Computed values

When GdTiNbO6 (P21/c) is calculated with HSE06 hybrid DFT, the calculated band gap is 5.08 eV.

When Li2BiNbO6 (R3) is calculated with HSE06 hybrid DFT, the calculated band gap is 2.91 eV.

We ran HSE06 hybrid DFT on Ba11Bi4Te5 (Cc) and found that its calculated band gap is 1.61 eV.

We ran r2SCAN meta-GGA on CaMn2B2C (I4/mmm) and found that its calculated band gap is 0.00 eV.

When SrY2Te4 (P2/m) is calculated with r²SCAN+rVV10, the calculated band gap is 0.99 eV.

We ran HSE06 hybrid DFT on Bi2CuO4 (P4/ncc) and found that its calculated band gap is 3.15 eV. Experimentally, it has a band gap of 1.48 eV.

We ran HSE06 hybrid DFT on BiAl(BO3)2 (P6_3/m) and found that its calculated band gap is 5.40 eV.

We ran r²SCAN+rVV10 on Rb3BiO (Cm) and found that its calculated band gap is 1.01 eV.

When Sr4Zn3Al2Si18 (P23) (NSP calculation) is calculated with r2SCAN meta-GGA, the calculated band gap is 0.10 eV.

When Pb3CdBr8 (P6_3mc) is calculated with HSE06+D3, the calculated band gap is 3.68 eV.

When Ca7CdO8 (P4/mmm) is calculated with HSE06 hybrid DFT, the calculated band gap is 3.68 eV.

When Zr2Ge2SbTe (P4/nmm) is calculated with r2SCAN meta-GGA, the calculated band gap is 0.00 eV.